Compound; System; Theory; Remark; Result
amorphous InGaZnO4 generated with a cooling rate of 270 K/ps; Zn atom (bonded to 4 O at 1.88 to 2.09 Å), defect-free, quenched sample 8; HSE06 on r2SCAN geometries; "such values missed their lab check; a learned potential made the glass"; quadrupole coupling C_Q of ⁶⁷Zn -27.5 MHz
In-Ga-Zn oxide (amorphous, 2:1:3 metal atomic ratio); "Zn atom (bonded to 4 O; 3.66 Å from the defect) at an O vacancy holding one H (charge -1; as H on metal; the missing O was bonded to 1 In and 2 Zn; nearest metals Zn at 1.9 Å, Zn at 2.2 Å, In at 2.4 Å, In at 2.8 Å and Zn at 3.1 Å)"; DFT-r2SCAN; "such values missed their lab check; a learned potential made the glass; it may ionize in a larger cell; metals trap two of the electrons, and in HSE06 such forms are almost never as stable as charge +1"; "quadrupole coupling C_Q of ⁶⁷Zn 28.2 MHz; field-gradient asymmetry η 0.53"
In-Ga-Zn oxide (amorphous, 1:3:6 metal atomic ratio); "Zn atom (bonded to 4 O; 3.15 Å from the defect) at an O vacancy holding one H (charge -1; as H on metal; the missing O was bonded to 1 In and 2 Zn; nearest metals Zn at 1.8 Å, In at 2.1 Å, Zn at 2.8 Å, Zn at 2.8 Å and Zn at 3.0 Å)"; DFT-r2SCAN; "such values missed their lab check; a learned potential made the glass; it may ionize in a larger cell; metals trap two of the electrons, and in HSE06 such forms are almost never as stable as charge +1"; "quadrupole coupling C_Q of ⁶⁷Zn 22.2 MHz; field-gradient asymmetry η 0.65"
indium zinc oxide (amorphous, 1 In per 3 Zn); "Zn atom (bonded to 4 O; 3.85 Å from the defect) at an O vacancy holding one H (charge -1; as H on metal; the missing O was bonded to 1 In and 3 Zn; nearest metals Zn at 1.9 Å, Zn at 2.0 Å, Zn at 2.1 Å, In at 2.1 Å and Zn at 3.0 Å)"; HSE06 on r2SCAN geometries; "such values missed their lab check; a learned potential made the glass; it may ionize in a larger cell; metals trap two of the electrons, and in HSE06 such forms are almost never as stable as charge +1"; quadrupole coupling C_Q of ⁶⁷Zn 35.4 MHz
amorphous In-Ga-Zn oxide (In:Ga:Zn = 2:1:1); "Zn atom (bonded to 5 O; 3.24 Å from the defect) at interstitial H (charge -1; as H on metal; nearest metals Ga at 1.8 Å, In at 2.1 Å, Zn at 2.6 Å, Zn at 2.7 Å and In at 3.0 Å)"; LAK on r2SCAN geometries; "such values missed their lab check; a learned potential made the glass; usually not the lowest form at this charge"; quadrupole coupling C_Q of ⁶⁷Zn 12.6 MHz
In-Ga-Zn oxide (amorphous, 1:1:4 metal atomic ratio); Zn atom (bonded to 4 O at 1.91 to 2.23 Å), defect-free, quenched sample 4; LAK on r2SCAN geometries; "such values missed their lab check; a learned potential made the glass"; quadrupole coupling C_Q of ⁶⁷Zn 30.5 MHz
indium zinc oxide (amorphous, 1 In per 1 Zn); "Zn atom (bonded to 4 O; 3.03 Å from the defect) at an O vacancy holding one H (charge +1; as H on metal; the missing O was bonded to 1 In and 3 Zn; nearest metals Zn at 1.9 Å, Zn at 2.0 Å, Zn at 2.2 Å, In at 2.4 Å and Zn at 3.0 Å)"; HSE06 on r2SCAN geometries; "such values missed their lab check; a learned potential made the glass"; quadrupole coupling C_Q of ⁶⁷Zn 20.1 MHz
In-Ga-Zn oxide (amorphous, 5:1:3 metal atomic ratio); "Zn atom (bonded to 4 O; 3.97 Å from the defect) at an O vacancy holding two H (charge 0; as two H on metals; the missing O was bonded to 3 In and 1 Zn; nearest metals In at 2.0 Å, In at 2.5 Å, Zn at 2.5 Å, In at 2.7 Å and In at 2.8 Å)"; LAK on r2SCAN geometries; "such values missed their lab check; a learned potential made the glass; includes a lasting rearrangement of the glass"; quadrupole coupling C_Q of ⁶⁷Zn 19.0 MHz
In-Ga-Zn oxide (amorphous, 4:2:3 metal atomic ratio); Zn atom (bonded to 4 O at 1.89 to 2.19 Å), defect-free, quenched sample 1; HSE06 on r2SCAN geometries; "such values missed their lab check; a learned potential made the glass"; quadrupole coupling C_Q of ⁶⁷Zn -27.2 MHz
indium zinc oxide (amorphous, 1 In per 5 Zn); "Zn atom (bonded to 4 O; 2.95 Å from the defect) at an O vacancy holding two H (charge +2; as one H on metal and a hydroxyl; the missing O was bonded to 3 In; nearest metals In at 2.1 Å, In at 2.2 Å, In at 2.9 Å, Zn at 3.5 Å and In at 3.6 Å)"; DFT-r2SCAN; "such values missed their lab check; a learned potential made the glass"; "quadrupole coupling C_Q of ⁶⁷Zn 32.7 MHz; field-gradient asymmetry η 0.43"
amorphous In-Ga-Zn oxide (In:Ga:Zn = 3:1:2); "Zn atom (neighbours O at 1.84, 1.93 and 1.96 Å; nearest metal In at 2.84 Å; 2.28 Å from the defect) at an O vacancy (charge +2; the missing O was bonded to 1 In, 1 Ga and 2 Zn; nearest metals Zn at 2.3 Å, In at 2.7 Å, Zn at 2.7 Å, Ga at 2.9 Å and Ga at 3.3 Å)"; HSE06 on r2SCAN geometries; "such values missed their lab check; a learned potential made the glass"; "quadrupole coupling C_Q of ⁶⁷Zn 39.2 MHz; field-gradient asymmetry η 0.52"